compound	space group	system	method	result
Al<sub>10</sub>Si<sub>2</sub>O<sub>19</sub>	Pm, #6	-	r2SCAN+rVV10	LTC in the direction of easiest heat flow at 300 K from the phonon Boltzmann equation at the r2SCAN level 33.71 W m-1 K-1
chalcopyrite-type zinc silicon diphosphide	-	temperature: 300	r2SCAN meta-GGA	LTC in the direction of easiest heat flow at 300 K from the phonon Boltzmann equation at the r2SCAN level 27.95 W m-1 K-1; lattice contribution to the thermal conductivity at 300 K (directional average, single isotope per element, r2SCAN + BTE) 28.66 W m-1 K-1; relative weight of four-phonon processes in the scattering of heat-conducting phonons at 300 K (r2SCAN Boltzmann transport) 6.0 %; mean free path above which phonons carry half of the heat at 300 K (Boltzmann transport, r²SCAN) 517.2 nm; κ<sub>L</sub> along a at 300 K (BTE, r2SCAN) 27.57 W m-1 K-1; lattice contribution to the thermal conductivity along b at 300 K (Boltzmann transport, r2SCAN meta-GGA) 27.57 W m-1 K-1
Zn<sub>4</sub>BeS<sub>5</sub>	I-4m2, #119	-	r2SCAN meta-GGA	LTC in the direction of easiest heat flow at 300 K from the phonon Boltzmann equation at the r2SCAN level 21.37 W m-1 K-1
rock-salt YN	Fm-3m	-	r2SCAN meta-GGA	LTC in the direction of easiest heat flow at 300 K from the phonon Boltzmann equation at the r2SCAN level 21.26 W m-1 K-1; r2SCAN lattice thermal conductivity for 50 nm grains normalized to the bulk value at 300 K 52.4 %